Computed values

MACE-MPA-0 (machine-learned potential) run on orthorhombic ordered Ta₀.₅Nb₀.₅Pd₃ [Pmm2, no. 25], 1/1 superlattice finished: θ_D from elastic constants = 332.6 K
r2SCAN meta-GGA run on orthorhombic OsRuN₄ [Pmn2₁, no. 31], 2/2 superlattice finished: θ_D from elastic constants = 703.5 K
MACE-MPA-0 (machine-learned potential) run on orthorhombic LuScMn₂Ru₂Si₂Ge₂ [C222, no. 21], 1/1 superlattice finished: θ_D from elastic constants = 345.0 K
PET-OMAD-S (machine-learned potential) run on Ba6S5 [C2/m] finished: θ_D from elastic constants = 221.4 K
SevenNet-l3i5 (machine-learned potential) run on orthorhombic ScHf₂P [Cmcm, no. 63] finished: θ_D from elastic constants = 248.2 K
DFT (PBEsol) run on V3Mo3Si2 [R-3], 2 + 2 superlattice finished: θ_D from elastic constants = 589.9 K
SevenNet-l3i5 (machine-learned potential) run on TaNbV2Cr2 [Imm2], 1 + 1 superlattice finished: θ_D from elastic constants = 332.7 K
DFT (PBEsol) run on LaBrClI [P-1], 2 + 2 superlattice finished: θ_D from elastic constants = 185.8 K
MACE-MPA-0 (machine-learned potential) run on orthorhombic TaTiSi₂ [Pmc2₁, no. 26], 2/2 superlattice finished: θ_D from elastic constants = 464.4 K
MACE-MPA-0 (machine-learned potential) run on trigonal K₆OSeS [P3m1, no. 156], 1/1 superlattice finished: θ_D from elastic constants = 249.0 K
DFT (PBEsol) run on TiIrRh [P2/m], 1 + 1 superlattice finished: θ_D from elastic constants = 435.0 K
r2SCAN meta-GGA run on orthorhombic MoWSiGe₃ [Amm2, no. 38], 1/1 superlattice finished: θ_D from elastic constants = 546.0 K
PET-OMAD-S (machine-learned potential) run on rhombohedral Ta₃Nb₃GaPt [R3, no. 146], 1/1 superlattice finished: θ_D from elastic constants = 306.4 K
PET-OMAD-S (machine-learned potential) run on MgAl2Se2S2 [C2], 1 + 1 superlattice finished: θ_D from elastic constants = 299.8 K
DFT (PBEsol) run on V2IrRh [Cmmm], 1 + 1 superlattice finished: θ_D from elastic constants = 420.6 K
GFN1-xTB (tight binding) run on InGaP2 [P3m1], 3 + 3 superlattice finished: θ_D from elastic constants = 314.5 K
PET-OMAD-S (machine-learned potential) run on orthorhombic ordered YSi₁.₅Ge₁.₅ [Amm2, no. 38], 1/1 superlattice finished: θ_D from elastic constants = 408.4 K
SevenNet-0 (machine-learned potential) run on monoclinic LaYTa₂O₈ [P2, no. 3], 1/1 superlattice finished: θ_D from elastic constants = 381.0 K
PET-OMat-S (machine-learned potential) run on Hf2CdC [Cmcm] finished: θ_D from elastic constants = 330.2 K
DFT (PBEsol) run on orthorhombic Pd₂AlCu [Pmma, no. 51], 2/2 superlattice finished: θ_D from elastic constants = 371.1 K
r2SCAN meta-GGA run on AlAg [P-3m1], 2 + 2 superlattice finished: θ_D from elastic constants = 274.9 K
DFT (PBEsol) run on tetragonal Zr₃Ru₂Ir [P4/mmm, no. 123] finished: θ_D from elastic constants = 326.9 K
PET-OMat-S (machine-learned potential) run on orthorhombic Cu₂GeTeSe₂ [Cmc2₁, no. 36] finished: θ_D from elastic constants = 232.9 K
DFT (PBEsol) run on Ti2Cu5Ni5 [Pmma], 2 + 2 superlattice finished: θ_D from elastic constants = 445.6 K